{"compound": "orthorhombic elemental silicon", "space_group": "P222₁, no. 17", "method": "DFT (PBEsol)", "calculated widest band gap in the vicinity of the Fermi level [eV]": 0.792, "calculated HOMO-LUMO energy gap ΔEHL [eV]": 0.792, "experiment": "Si (Fd-3m): band gap 1.17 eV (0 K)"}